| Crystal | Case | Theory | Remark | Result |
|---|---|---|---|---|
| the gas-phase reaction VBr4 + NH3 → VBr3(NH2) + HBr | - | r²SCAN-D4//PBE0-D3(BJ) | not checked against measurements | reaction enthalpy ΔH_r at T = 298 K 41.7 kJ mol⁻¹ |
| bimolecular gas-phase insertion step SiCl2 + MoF5 → Mo(SiCl2F)F4 | - | CCSD(T)//ωB97X-D3(BJ) | the same calculation in ωB97M-V missed its lab check on transition metals' reaction enthalpies | enthalpy change of the reaction at 298 K -207.6 kJ mol⁻¹ |
| gas-phase reaction HiPr-amd → CH3CH(CH3)NHC(CH3)N + CH3CHCH3 | HiPr-amd: N,N'-diisopropylacetamidine | ωB97M-V//PBE0-D3(BJ) | not checked against measurements | reaction enthalpy Δ_rH at T = 298 K 321.8 kJ mol⁻¹ |
| the gas-phase reaction IrCl(CO)2 + NH3 → Ir(NH2)(CO)2 + HCl | - | CCSD(T)//PBE0-D3(BJ) | not checked against measurements | reaction enthalpy ΔH_r at T = 298 K 49.5 kJ mol⁻¹ |
| gas-phase reaction Sc(NEtMe)3 + H2O → Sc(NEtMe)2(OH) + HNEtMe | - | ωB97M-V//PBE0-D3(BJ) | not checked against measurements | reaction enthalpy ΔH_r at T = 298 K -72.4 kJ mol⁻¹; free energy change ΔG for the reaction at 298 K, 1 bar -87 kJ mol⁻¹; free energy change ΔG for the reaction at 500 K, 1 bar -98 kJ mol⁻¹; free energy change ΔG for the reaction at 700 K, 1 bar -109 kJ mol⁻¹ |
| gas-phase reaction HF + Si(OH)3(Si(OH)3) → SiH(OH)3 + SiF(OH)3 | second reactant: a molecular model of an oxygen vacancy, which is an Si-Si bond; surface modeled: silica | PBE0-D3(BJ)//ωB97X-D3(BJ) | not checked against measurements | enthalpy change of the reaction at 298 K -160.0 kJ mol⁻¹ |
| gas-phase reaction Si(CH3)3(OC(CH3)(CHC(CH3)(O))) → Si(CH3)3(OH) + CH3C(O)CHCCH2 | - | RPBE//PBE0-D3(BJ) | not checked against measurements | reaction enthalpy Δ_rH at T = 298 K 82.2 kJ mol⁻¹ |
| gas-phase reaction Si(nBu)F3 → SiHF3 + C4H8 | C4H8: 1-butene | r²SCAN-D4//PBE0-D3(BJ) | not checked against measurements | reaction enthalpy ΔH_r at T = 298 K 139.9 kJ mol⁻¹ |